vdW-DF3-opt2 run on orthorhombic InS (Pnnm) finished: net spin moment = 0.00 Bohr magnetons per atom
r2SCAN+rVV10 run on Ag2HgGeTe2S2 (No. 5) finished: net spin moment = 0.00 Bohr magnetons per atom
r2SCAN meta-GGA run on Sr3Pt2Cu (No. 62) finished: net spin moment = 0.00 Bohr magnetons per atom
DFT (PBEsol) run on AuGa (No. 62) finished: net spin moment = 0.00 Bohr magnetons per atom
r2SCAN meta-GGA run on ErIrSi (Pnma) (remark: 4f moments left out) finished: net spin moment = 0.00 Bohr magnetons per atom
r2SCAN+rVV10 run on In31OsTe16S32 (Cm) (remark: the magnetic order is undecided) finished: net spin moment = 0.01 Bohr magnetons per atom
r2SCAN meta-GGA run on Mn6Rh5Ga (No. 65) finished: net spin moment = 0.00 Bohr magnetons per atom
HSE06 hybrid DFT run on Ca5AlTi3TaSi5O25 (No. 2) finished: net spin moment = 0.00 Bohr magnetons per atom
r2SCAN meta-GGA run on Pb3O4 (No. 55) finished: net spin moment = 0.00 Bohr magnetons per atom
r2SCAN meta-GGA run on AlGe (No. 58) finished: net spin moment = 0.00 Bohr magnetons per atom
r2SCAN+rVV10 run on CaTm2Te4 (No. 10) (remark: 4f moments left out) finished: net spin moment = 0.00 Bohr magnetons per atom
r2SCAN meta-GGA run on Sr2CuGeSi2 (No. 69) finished: net spin moment = 0.00 Bohr magnetons per atom
r2SCAN meta-GGA run on Ir8As23Se (No. 6) finished: net spin moment = 0.00 Bohr magnetons per atom
HSEsol run on ordered In2Te0.0625Se2S0.9375 (No. 44) finished: net spin moment = 0.00 Bohr magnetons per atom
r2SCAN+U run on ZnNiW2O8 (P2/c) (remark: the magnetic order is undecided) finished: net spin moment = 0.17 Bohr magnetons per atom
r2SCAN meta-GGA run on YAgSn (No. 186) finished: net spin moment = 0.00 Bohr magnetons per atom
r2SCAN meta-GGA run on Tb5Pd2Bi (No. 140) (remark: 4f moments left out) finished: net spin moment = 0.00 Bohr magnetons per atom
r2SCAN+U run on SrZnCo(PO4)2 (No. 2) finished: net spin moment = 0.00 Bohr magnetons per atom
r2SCAN meta-GGA run on V3S4 (C2/m) finished: net spin moment = 0.00 Bohr magnetons per atom
r2SCAN meta-GGA run on In2BiP (No. 122) finished: net spin moment = 0.00 Bohr magnetons per atom
r2SCAN+U+rVV10 run on fairfieldite (Ca2Mn(PO4)2·2H2O) finished: net spin moment = 0.00 Bohr magnetons per atom
r2SCAN meta-GGA run on V7W (No. 166) (remark: the magnetic order is undecided) finished: net spin moment = 0.00 Bohr magnetons per atom
r2SCAN+rVV10 run on Ti3O3N2 (No. 63) finished: net spin moment = 0.00 Bohr magnetons per atom
r2SCAN meta-GGA run on Sc4Rh2In5 (No. 10) finished: net spin moment = 0.00 Bohr magnetons per atom
HSE06 hybrid DFT run on MgAgAs-type PrNiBi (remark: 4f moments left out) finished: net spin moment = 0.00 Bohr magnetons per atom
r2SCAN meta-GGA run on V2Mo2C3 (C2/m) finished: net spin moment = 0.00 Bohr magnetons per atom
r2SCAN+rVV10 run on GaS (No. 166) finished: net spin moment = 0.00 Bohr magnetons per atom
r2SCAN meta-GGA run on FeCo4Ga3 (No. 123) finished: net spin moment = 0.00 Bohr magnetons per atom
r2SCAN+D4 run on monoclinic GeP (C2/m) finished: net spin moment = 0.00 Bohr magnetons per atom
r2SCAN meta-GGA run on Zn16MnHf15O48 (No. 146) (remark: the magnetic order is undecided) finished: net spin moment = 0.04 Bohr magnetons per atom
r2SCAN meta-GGA run on FeNiP (No. 62) finished: net spin moment = 0.00 Bohr magnetons per atom
r2SCAN meta-GGA run on Ga4GeSb2Te (I-4) finished: net spin moment = 0.00 Bohr magnetons per atom